{"formula": "In3LiP2Te2", "sg": "P-4m2", "xc": "DFT (LDA)", "mean electron mass [electron masses]": 0.09}
{"formula": "SnVS2Se2", "sg": "P-3m1", "case": "in the unit cell of NbSnS2Se2", "xc": "rev-vdW-DF2+SOC", "theoretical band gap [eV]": 0.00}
{"formula": "FeLa3Mg", "sg": "Pm-3m", "xc": "WC", "density of states within about 0.2 eV of the Fermi level [states/eV per atom]": 1.091}
{"formula": "Sn3Si2GeN8", "sg": "Cm", "xc": "DFT (r2SCAN)", "static permittivity": 21.2}
{"formula": "VNb2Se4Te2", "sg": "P3m1", "xc": "rev-vdW-DF2", "density [g/cm³]": 6.304, "mean distance to the nearest neighbour [Å]": 2.639, "lattice constant a [Å]": 3.484, "lattice constant c [Å]": 20.25, "mean distance from the Nb site to its 6 nearest neighbours [Å]": 2.615}
{"formula": "P4N6O", "sg": "Pnnm", "xc": "DFT (r2SCAN)", "energy of formation [eV per atom]": -0.66}
{"formula": "CGeSi", "sg": "P-3m1", "xc": "DFT (r2SCAN)", "energy of formation [eV per atom]": 1.24}
{"formula": "TaHfVS6", "sg": "R3", "xc": "rev-vdW-DF2", "density of states within about 0.4 eV of the Fermi level [states/eV per atom]": 0.445, "spin polarisation near the Fermi level [%]": 54.70, "largest spin moment on one atom [μB]": 1.439}